Computed values

1. F-covered Si(100) at 13.5 F atoms/nm², starting from the clean p(2×2) buckled-dimer surface, 1.18 nm² cell: RPBE//r2SCAN+rVV10 (remark: a rebuilt layer, which a real surface needn't reach; r2SCAN+rVV10 missed its lab check on level shifts) shift of the vacuum level from the unmodified surface (against the potential deep in the slab) 1.06 eV